First-principles data

Task: estimate the HSE06 result for a H interstitial in 3C-gallium monophosphide (S = 1/2 center, net charge 0, symmetry ~C3v) (remark: this charge is never the stable one).
Answer: total net spin on gallium atoms 0.47 electrons, total net spin on hydrogen atoms 0.20 electrons and total net spin on phosphorus atoms 0.33 electrons

Task: estimate the HSE06 result for oxygen vacancy in amorphous indium–gallium–zinc oxide (In:Ga:Zn atomic ratio 2:1:2) (161-atom supercell, sample 1) (remark: a learned potential made the glass; not checked against measurements; the RPA puts such levels lower in energy).
Answer: thermodynamic (+2/0) level measured downwards from the conduction band minimum, with the site optimized separately for each charge state -0.48 eV

Q: What does LAK on r2SCAN geometries give for an O atom (bonded to 1 In, 2 Ga and 1 Zn; to 1 In, 1 Ga and 1 Zn without the defect; 3.43 Å from the defect) at an O vacancy (charge +2; the missing O was bonded to 3 In; nearest metals In at 2.2 Å, In at 2.3 Å, In at 2.4 Å, Zn at 2.8 Å and Ga at 3.4 Å) in InGaZnO4 quenched into the amorphous state at 3 K ps⁻¹ (remark: such values missed their lab check; a learned potential made the glass; includes a lasting rearrangement of the glass)?
A: The ¹⁷O quadrupole coupling constant (C_Q) is 2.96 MHz.

Task: estimate the r2SCAN result for Si at the Σ17(410)[001] STGB in fcc Cu (Γ = 1/0.79 atoms/nm²) (remark: only its sign was checked against measurements).
Answer: solute-induced change in the work of separation per solute atom in the Rice-Wang model, lowest-energy site on either fracture surface (negative = embrittling) -0.13 eV and ΔW_sep per unit area with the solute on its preferred fracture surface, at the most stable site -0.03 J m⁻²

Task: estimate the CCSD(T)//ωB97X-D3(BJ) result for electron-impact cracking of ReO2Br gas to ReOBr⁺ + O + 2e⁻ (remark: not checked against measurements; some of this molecule's thresholds have a large triples correction).
Answer: thermodynamic energy threshold E_thr at 0 K 15.66 eV

Q: What does r2SCAN give for Heusler ScPd2In in Fm-3m (r2SCAN structure) (remark: the lattice has imaginary phonons at 295 K in one or more functionals)?
A: The Fermi velocity averaged over the Fermi surface is 7.09 ×10⁵ m/s.

Q: What does HSE06 + transition-state theory with r2SCAN prefactors give for oxygen vacancy (V_O) in amorphous indium zinc oxide with In:Zn = 1:2 (156-atom supercell, sample 7) (remark: a learned potential made the glass; not checked against measurements; the highest saddle's energy is only estimated)?
A: The log10(D [cm²/s]) (q = +2, T = 100 °C) is -17.0, the log10(D [cm²/s]) (q = +2, T = 200 °C) is -13.7, the log10(D [cm²/s]) (q = +2, T = 300 °C) is -11.6 and the log10(D [cm²/s]) (q = +2, T = 400 °C) is -10.0.

Task: estimate the ωB97X-D3(BJ) result for the transition state for the gas-phase protolysis reaction MoO2I2 + N2H4 → MoO2(NH2NH)I + HI (step 1 of the 2-step path with 2S+1 = 1).
Answer: abs(ν_imag) 21 1/cm, I–H distance for the extra bond between the two reactants 2.31 Å, I-H Mayer bond order (extra bond between the reactants) 0.28 and Hirshfeld group charge Q of the atoms originating from the first reactant -0.38 e

Q: What does rev-vdW-DF2 give for the reaction Hf(NH2)Br* → Hf(NH)Br* + H* on Hf/N-terminated HfN(100) (remark: this method puts whole depositions too far uphill; the program warned about an electronic state)?
A: The reaction energy at infinite separation of the adsorbed species is -0.30 eV.

Task: estimate the B2GP-PLYP-D3(BJ)//ωB97X-D3(BJ) result for the gas-phase dissociative electron attachment e⁻ + CrCp → Cr⁻ + Cp (remark: not checked against measurements).
Answer: thermodynamic energy threshold E_thr at 0 K 2.05 eV

Q: What does PBEsol + Kubo-Greenwood give for Ti36Al54C10 (amorphous) (generated by the melt-quench method, ionic motion neglected) (remark: the same calculation in r2SCAN missed its lab check on glasses; some light atoms bonded to each other; a learned potential made the glass)?
A: The residual electrical resistivity is 186 μΩ-cm.

Task: estimate the r2SCAN+rVV10 result for Al0.83Sc0.17N with 8.33% cation-site La doping in the layered-hexagonal (h-BN-type) phase, layers held planar (stress-free, Al36Sc8La4N48 SQS supercell, one configuration).
Answer: effective coordination number of N 4.2 and d_mean(N), bond length 1.996 Å

Task: estimate the optB88-vdW//r2SCAN+rVV10 result for the reaction N-H* + MoCl5 → N-MoCl4* + HCl on amorphous Si2N2O slab bearing NH2 (1.7 nm⁻²), OH (3.4 nm⁻²) and NH (3.4 nm⁻²) (1.18 nm² periodic slab model) (remark: not checked against measurements; its edge-sharing tetrahedra may be unusually reactive; one patch of a glass that a learned potential made; the adsorbed by-product has given its proton to another atom; the slab has a lower form).
Answer: reaction energy before product desorption, relative to the separated reactants -1.32 eV and by-product desorption energy 0.91 eV

Task: estimate the HSE06 on r2SCAN+rVV10 geometries result for wurtzite ZnO with 33.3% Mg on the cation sublattice (biaxially strained (0%) (0001) film, single Zn32Mg16O48 SQS, coherent polarization reversal through the layered hexagonal phase) (remark: not checked against measurements).
Answer: transition-state energy for polarization switching, relative to the initial polar state 237.1 meV per formula unit

Task: estimate the harmonic transition-state theory on RPBE//rev-vdW-DF2 result for the reaction (CH3)2NNH2* → N(CH3)2* + NH2* on Ru(0001).
Answer: log10 k_f(200 °C) in s⁻¹ 10.3, log10 k_f(300 °C) in s⁻¹ 10.8, log10 k_f(400 °C) in s⁻¹ 11.2, log10 of the reverse rate constant in s⁻¹ at 300 °C, per site at unit coverages -2.0 and log10 of the reactive sticking probability at 300 °C -3.4

Q: What does DD-r2SCAN give for a substitutional Nb impurity at the Zr site in monoclinic zirconium(IV) oxide (global-minimum configuration found for each charge state) (remark: not checked against measurements)?
A: The relaxation volume for q = -1, E_F at the VBM is 2.6 Å3 and the relaxation volume in charge state -1 with the Fermi level at the conduction band minimum is 2.3 Å3.